Q: What does DFT-PBEsol give for indium(III) arsenide [F-43m, #216] (in biaxial tension in (111), equal strains in the plane, free along its normal)?
A: The average in-plane true stress at 12% biaxial strain is 8.49 GPa, the average in-plane true stress at 14% biaxial strain is 9.06 GPa, the average in-plane true stress at 16% biaxial strain is 9.45 GPa, the average in-plane true stress at 18% biaxial strain is 9.68 GPa, the average in-plane true stress at 20% biaxial strain is 9.78 GPa and the average in-plane true stress at 22% biaxial strain is 9.77 GPa.

Q: What does DFT-r2SCAN give for boron arsenide [F-43m, #216] (in biaxial tension in (100), equal strains in the plane, free along its normal)?
A: The average in-plane true stress at 12% biaxial strain is 24.3 GPa, the average in-plane true stress at 14% biaxial strain is 26.1 GPa, the average in-plane true stress at 16% biaxial strain is 27.6 GPa, the average in-plane true stress at 18% biaxial strain is 28.7 GPa, the average in-plane true stress at 20% biaxial strain is 29.4 GPa and the average in-plane true stress at 22% biaxial strain is 29.9 GPa.

Q: What does RPBE give for germanium monotelluride [R3m, #160] (polar rhombohedral structure, in biaxial tension in (11-20), equal strains in the plane, free along its normal)?
A: The average in-plane true stress at 0.8% biaxial strain is 0.40 GPa, the average in-plane true stress at 2% biaxial strain is 0.93 GPa, the average in-plane true stress at 4% biaxial strain is 1.60 GPa and the average in-plane true stress at 6% biaxial strain is 2.06 GPa.

Q: What does RPBE give for Ru [Fm-3m] (in biaxial tension in (111), equal strains in the plane, free along its normal) (remark: past the first instability in r2SCAN)?
A: The average in-plane true stress at 16% biaxial strain is 37.6 GPa.

Q: What does DFT-r2SCAN give for scandium trialuminide [Pm-3m, #221] (L12 structure, in biaxial tension in (111), equal strains in the plane, free along its normal) (remark: past the first instability in r2SCAN)?
A: The average in-plane true stress at 12% biaxial strain is 13.4 GPa, the average in-plane true stress at 14% biaxial strain is 13.9 GPa, the average in-plane true stress at 16% biaxial strain is 14.1 GPa, the average in-plane true stress at 18% biaxial strain is 14.3 GPa, the average in-plane true stress at 20% biaxial strain is 14.4 GPa and the average in-plane true stress at 22% biaxial strain is 14.4 GPa.

Task: estimate the RPBE result for tantalum trialuminide [I4/mmm, #139] (D022 structure, in biaxial tension in (001), equal strains in the plane, free along its normal).
Answer: average in-plane true stress at 0.8% biaxial strain 2.37 GPa, average in-plane true stress at 2% biaxial strain 5.59 GPa, average in-plane true stress at 4% biaxial strain 10.0 GPa, average in-plane true stress at 6% biaxial strain 13.5 GPa, average in-plane true stress at 8% biaxial strain 16.2 GPa and average in-plane true stress at 10% biaxial strain 18.2 GPa

Task: estimate the DFT-r2SCAN result for platinum dialuminide [Fm-3m, #225] (fluorite-type structure, in biaxial tension in (110), equal strains in the plane, free along its normal).
Answer: average in-plane true stress at 0.8% biaxial strain 1.49 GPa, average in-plane true stress at 2% biaxial strain 3.22 GPa and average in-plane true stress at 3% biaxial strain 4.16 GPa